DFT results

| formula | symmetry | system | method | average volume per atom [Å3/atom] |
|---|---|---|---|---|
| AlHF2 | C2/c | - | LDA | 9.7 |
| SnInAlSrO6 | R3 | biaxially strained by +2% in the (11-20) plane | PBEsol | 14.8 |
| CdZnHg2STe3 | Amm2 | -2.4% biaxial strain in the (001) plane | vdW-DF2 | 34.7 |
| Pb4Rb3CsBr12 | Pm | - | MACE-MPA-0 (machine-learned potential) | 39.1 |
| CdGaSbS | R3m | - | HISS+SOC | 26.7 |
| Al3As2Sb | P3m1 | biaxially strained by +2% in the (0001) plane | r²SCAN | 25.8 |
| MnTiTe4 | P-3m1 | at p = 0.5 GPa | r2SCAN+rVV10 | 26.6 |
| Co3WTi4 | P4/mmm | - | r2SCAN+rVV10 | 13.6 |
| TlMoHf2 | Cmmm | - | MS-PBEl | 20.0 |
| Bi2Ge2O7 | C2/m | at p = 12 GPa | HSE06 | 12.2 |
| K4CsH5 | C2/m | biaxially strained by -1% in the (001) plane | r²SCAN | 24.2 |
| GaTiSi | Cmcm | biaxially strained by +1.2% in the (001) plane | HSE06 | 15.1 |